formula  space group  case  functional  remark  result
W  Im-3m  ordered alloy with Mg on 1 of 16 W sites, neutral W15Mg cell of symmetry Pm-3m  RPBE  -  mean a-axis lattice parameter in terms of the host cell 3.197 Å
interstitial O near the interface of SiO2 on the polar faces of 4H-SiC  -  0.6 Å into the amorphous SiO2 from interface 2, the C face, (000-1), of 4H-SiC against SiO2, bonded to 1 C + 2 Si at charge +2, bonded to 2 Si at charge -2  TASK  one site in one model; its depth differs with its charge; the same calculation in HSE06 missed its lab check  U_eff = E(q+1) + E(q−1) − 2E(q) at q = +1 -1.60 eV
alpha-Al2O3  -  Ni_Al defect, charge -2, spin 1/2, about C1 symmetry, nucleus: O with 3 Al at 1.79 to 1.88 Å and 1 Ni at 1.97 Å, 1.97 Å from the atom with the most spin  r2SCAN on HSE06 geometries  -  electric quadrupole interaction constant eQV_zz/h of O-17 1.70 MHz; Voronoi atomic spin population ρ 0.025 electrons
Mo  Im-3m, cubic  vacancy-mediated Ca diffusion, on Mo's site, paired with a vacancy of Mo  PBEsol on r2SCAN geometries  the same calculation in r2SCAN missed its lab check on differences between solutes  E_a for diffusion, equilibrium c_v 3.99 eV; activation energy of diffusion at a fixed vacancy concentration 1.01 eV
reactant-side complex in the gas-phase protolytic ligand exchange InF3 + (CH3)3CNH2 → In((CH3)3CNH)F2 + HF  -  singlet  r2SCAN-D4//ωB97X-D3(BJ)  not checked against measurements  enthalpy minus the summed enthalpies of the isolated reactants, all at 298 K -166.1 kJ/mol
clean Rh(111) surface  -  Ru atom (bonded to H and 6 C, and to 3 Rh of the surface) of intact adsorbed Ru(EtCp)2, coverage 1.01 per nm²  PBEsol ΔSCF on r2SCAN+rVV10 geometries  not checked against measurements; partly dissociated, with a bond stretched by over 18%; less sure for a transition metal in a compound  core-level Ru 3d5/2 binding-energy shift (relative to Ru bonded to 10 C in gaseous Ru(EtCp)2, after adding the adsorbate-free surface's work function) -0.49 eV
stepped Si(001)-(2×1) (rebonded SB steps, otherwise clean)  -  reaction PH2* → PH* + H* (decomposition of an adsorbed fragment; the group's H moves to a surface Si atom that is three or more bonds from its site, and its P atom bonds to a surface Si atom that is bonded to its site) at two neighbouring rebonded atoms at a step's foot (Si-PH2 and Si-H), 4.73 nm² cell  r2SCAN+rVV10  not checked against measurements; a bare dimer is flat rather than buckled in some state; its electronic state is in doubt; the steps were kept buckled, though a level form with spins is lower in some methods  ΔE to the best-site product found -1.08 eV
AlN (P63mc) with O on 6.25% of the N sites (3.0×10²¹ cm⁻³)  -  periodic array of neutral dopants, at the undoped r2SCAN lattice, no spin-orbit coupling  LAK on r2SCAN geometries  not checked against measurements; the sampled k-points may miss some valleys  Fermi level referenced to the CBM in the charged, jellium-compensated undoped cell with as many conduction electrons 0.975 eV
reaction CoCp(CO)2(g) + 6 O2(g) → Co(s) + 7 CO2(g) + 5/2 H2(g)  -  -  rev-vdW-DF2  this method missed its lab check, putting depositions too far uphill  reaction energy without zero-point or thermal corrections -24.97 eV; ΔG at 200 °C with each gas at 1 bar -26.32 eV; ΔG at 300 °C with each gas at 1 bar -26.56 eV; ΔG at 400 °C with each gas at 1 bar -26.80 eV
a-InZnO (In:Zn = 1:2)  -  O atom (bonded to 1 In and 3 Zn; 3.41 Å from the defect) at interstitial H (charge -1; as H on metal; nearest metals Zn at 1.6 Å, Zn at 1.7 Å, In at 2.8 Å, Zn at 2.8 Å and Zn at 3.3 Å)  r²SCAN  not checked against measurements; a learned potential made the glass; usually not the lowest form at this charge; without the cell's charged background, about 0.2 eV higher per unit of positive charge; with the core hole its sign may differ  ΔE_B(O 1s, initial state) with respect to the pristine-film O average -0.16 eV; defect-induced initial-state shift in the O 1s binding energy of the same atom 0.08 eV
polar orthorhombic Hf0.5Zr0.5O2(001) thin film (space group Pca2_1) with silicon-terminated CoSi2(001) top and bottom electrodes shorted together  -  8 cation planes thick, ordered alloy, fluorite-type CoSi2 strained to fit the film, abrupt single-domain model, polarization counted from cubic fluorite, with 1/2 F added for each outermost cation at its top interface, polarized away from the top interface, planes counted from the interface that the polarization points away from  r2SCAN+rVV10  not checked against measurements; the electrode is strained by up to 5.1%; an electrode reconstructed  layer-averaged cation Bader charge (cation layer 1) 2.62 e; layer-averaged cation Bader charge (cation layer 2) 2.67 e; layer-averaged cation Bader charge (cation layer 3) 2.67 e; layer-averaged cation Bader charge (cation layer 4) 2.67 e; layer-averaged cation Bader charge (cation layer 5) 2.67 e; layer-averaged cation Bader charge (cation layer 6) 2.67 e
initially unpassivated niobium (110) surface with nitrogen adsorbed to an areal density of 9.8 atoms/nm²  -  reaction 1/2 N2(g) → N(surface), 0.92 nm² cell  rev-vdW-DF2//r2SCAN+rVV10  r2SCAN+rVV10 missed its lab check; a rebuilt layer, which a real surface needn't reach  integral reaction energy at this coverage, averaged from zero coverage -2.65 eV; incremental reaction energy, averaged from 6.5 per nm² up to this coverage -2.59 eV